Computed values

According to RPBE, the (001) face of γ-LiAlO2 (4.7 Å slab) has a theoretical band-gap energy of 3.6 eV. According to r2SCAN+D3(BJ), a sheet of Hg3AsSe3SI in P63mc (3 layers) has a mh* (harmonic average over directions) of 0.519 m_e. At the DFT-PBEsol level, a neutral Hf vacancy defect (next to 4 S and 2 Se) in a sheet of HfSSe (27 atoms per supercell) (remark: doubtful) shows a conduction band minimum below the vacuum level of 4.9 eV. At the DFT-PBEsol level, the (11-20) face of rhombohedral CdSnPAs in R3m, no. 160 (4.2 Å slab) shows an IP of 5.3 eV. According to HSE06@PBE, orthorhombic GaAl2As3 in Imm2, no. 44 has a theoretical maximum gap around the Fermi energy of 2.066 eV and a theoretical HOMO-LUMO energy gap ΔEHL of 2.066 eV. According to DFT-PBEsol, the (010) face of orthorhombic ScNbGa2Sb2 in Amm2, no. 38 (7.9 Å slab) (remark: doubtful) has a density of electronic states g(E) within roughly 0.2 eV on either side of the Fermi level of 0.706 states/eV per atom. At the DFT-PBE level, the (0001) face of rhombohedral Fe2O3 in R-3c, no. 167 (8.9 Å slab) shows a nearest-neighbor distance averaged over all atoms of 1.873 Å, a z_max − z_min of the slab's atomic positions of 7.866 Å and a minimum interatomic distance of 1.812 Å. According to rev-vdW-DF2, the (10-10) face of hexagonal close-packed Tc (7.1 Å slab) (remark: doubtful: it includes the strain energy of another functional's geometry) has an E_surf of 2.9 J/m2. According to WC, the (010) face of orthorhombic TiSi in Cmmm, no. 65 (10.5 Å slab) has a density of electronic states g(E) within roughly 0.2 eV on either side of the Fermi level of 0.708 states/eV per atom. According to DFT-HSE06, cubic Zn2HfO4 in Fd-3m, no. 227 has a theoretical maximum gap around the Fermi energy of 4.220 eV and a theoretical HOMO-LUMO energy gap ΔEHL of 4.220 eV. At the DFT-PBE level, hexagonal HfWN2 in P-6m2, no. 187 shows an elastic stiffness coefficient c13 of 190.3 GPa, an elastic stiffness coefficient c33 of 416.2 GPa, an elastic stiffness coefficient c44 of 144.9 GPa, a Poisson's ratio (Voigt–Reuss–Hill average) of 0.277, a longitudinal wave velocity of the polycrystalline aggregate of 5.796 km s⁻¹ and an aggregate shear-wave velocity VS of 3.220 km s⁻¹. According to DFT-PBEsol, trigonal Cd2HgS2Te in P3m1, no. 156 has an E_form of -0.4 eV/atom. At the DFT-PBE level, monoclinic Hf2NbTi3C6 in C2/m, no. 12 shows a lattice parameter along the a axis of 16.44 Å, a unit cell dimension b of 3.169 Å and a cell length c of 5.461 Å. At the PBE+D3(BJ) level, monoclinic W2Re2S7Se in Pm, no. 6 shows a Re–neighbour distance averaged over the 6 closest atoms of 2.419 Å. At the optB86b-vdW level, S at the Te position (6-fold site) in a sheet of Bi2Te3 (1 out of 21) (remark: doubtful: it includes the strain energy of another functional's geometry) shows a substitution energy of -0.3 eV. At the MACE-MPA-0 (machine-learned potential) level, Mg2SO in I-42d shows a volume per atom of 18 Å3/atom. At the DFT-PBE level, cubic Co3Cu in Pm-3m, no. 221 shows an E_form of 0.1 eV/atom. According to PBE+D3(BJ), a nanosheet of trigonal Ga2TeSe in P-3m1, no. 164 (thickness of 3 layers) has a nearest-neighbor distance averaged over all atoms of 2.513 Å, a vertical distance between the top and bottom atoms of 21.16 Å and a mean layer spacing of 8.129 Å. According to DFT (LDA), hexagonal ReB2 has a density of electronic states g(E) within roughly 0.4 eV on either side of the Fermi level of 0.222 states/eV per atom. According to PW91, the (110) face of tetragonal ZrTaC2 in P4/mmm, no. 123 (4.6 Å slab) has an electron work function of 3.1 eV. At the DFT (LDA) level, a neutral Cd-on-Zn antisite defect in rhombohedral Zn3CdCl8 in R-3m, no. 166 (supercell size: 24 atoms, reference: pure elements) shows a formation enthalpy of 0.3 eV. At the PET-OMAD-S (machine-learned potential) level, the (11-20) face of rhombohedral GaAlAsBi in R3m, no. 160 (8.6 Å slab) shows an E_surf of 0.4 J/m2. At the HSE03 level, orthorhombic La2Ti2O7 in Cmc21, no. 36 shows a theoretical maximum gap around the Fermi energy of 4.143 eV and a theoretical HOMO-LUMO energy gap ΔEHL of 4.143 eV. Experimentally, La2Ti2O7 (P21) has an optical gap of 4.0 eV. According to HSE06@PBE, the (001) face of orthorhombic GaCl2 in Pnna, no. 52 (4.7 Å slab) has an IP of 7.6 eV. According to HSEsol, a neutral Zn vacancy defect in rhombohedral ZnFe2HfO6 in R3, no. 146 (40 atoms per supercell) has a theoretical maximum gap around the Fermi energy of 1.731 eV, a theoretical HOMO-LUMO energy gap ΔEHL of 1.731 eV, a net spin magnetic moment per cell of 2 μB and a largest local magnetic moment (spin contribution) of 3.978 μB. According to PET-OMat-S (machine-learned potential), monoclinic Li6ZnGa2 in C2/m, no. 12 has an E_form of -0.2 eV/atom. According to DFT-PBE, trigonal Cs2AgGaCl6 in P-3m1, no. 164 has a B0 of 10 GPa. At the PET-OMat-S (machine-learned potential) level, the (11-20) face of trigonal FeCoNi in P3m1, no. 156 (6.2 Å slab) shows an E_surf of 2.4 J/m2. According to DFT-PBE, trigonal AlInGaB3N3P3 in P3, no. 143 has a volume per atom of 13 Å3/atom. According to PBE+D3(BJ), a nanosheet of orthorhombic LaTe3 in Cmcm, no. 63 (thickness of 2 layers) (remark: doubtful) has a density of electronic states g(E) within roughly 0.2 eV on either side of the Fermi level of 0.250 states/eV per atom. At the MACE-MPA-0 (machine-learned potential) level, a neutral Hf vacancy defect (site 2 of 2) in D024 HfPd3 (32-atom supercell, Hf-rich conditions) shows a formation enthalpy of 4.6 eV. According to HSEsol, the (11-20) face of trigonal CdHgZnTe3 in P3m1, no. 156 (4.5 Å slab) has a theoretical direct gap Eg,dir of 2.539 eV.